First-principles data

Within LAK on r2SCAN geometries, an O atom (bonded to 2 In, 1 Ga and 1 Zn; 3.52 Å from the defect) at an O vacancy holding two H (charge +2; as one H on metal and a hydroxyl; the missing O was bonded to 2 Ga and 1 Zn; nearest metals Ga at 2.0 Å, Zn at 2.1 Å, Ga at 2.5 Å, Ga at 3.1 Å and In at 3.4 Å) in amorphous InGaZnO₄ (remark: such values missed their lab check; a learned potential made the glass) is found to have a ¹⁷O NMR quadrupolar coupling parameter C_Q of 2.34 MHz.